Simulation summary

[GGA-PBEsol] orthorhombic Mn2FeNi3 (space group Pmmm), -1% [100] uniaxial strain: largest Fe–ligand distance in the first coordination shell = 2.482 angstrom
[GGA-PBE] cubic Ba2ZrSnO6 (space group Fm-3m): average electron effective mass = 0.46 m₀